Simulation summary

Compound; Symmetry; Case; Theory; Energy of formation [eV]
Ta2VC2Si; #107; neutral v(Ta) center (5-fold site), 30-atom host supercell, chemical potentials taken from the elemental phases; r²SCAN+SOC; 4.62